Crystal; Case; Functional; Remark; (0/-1) charge transition level above the Si VBM [eV]
N-vacancy defect near the interface between Si₃N₄ and Si(111); 5.1 Å into the amorphous Si3N4 from interface 2, at a site bonded to 3 Si; TASK; "one site in one model; a metastable level in HSE06; not converged with the cell's size; the same calculation in HSE06 missed its lab check"; 0.31